formula & system & theory & highest occupied orbital energy of the initial slab on the absolute vacuum scale [eV] & energy of the lowest unoccupied state of the initial slab, referenced to vacuum [eV] & μ$_⊥$(TS) − μ$_⊥$(initial surface) per cell, positive toward the vacuum [e Å] \\
\hline
hydroxylated α-quartz SiO$_2$(10$\bar{1}$0) with 7.6 vicinal silanols nm⁻² & etch step (*O)2SiF2 + HF(g) → (*O)SiF3 + *OH (HF breaking the Si-O back bond, with a neighbouring group of the surface as the proton's relay; once the site has reacted with 1 HF), 1.31 nm² cell & r2SCAN+rVV10 & -8.29 & -2.08 & -0.22 \\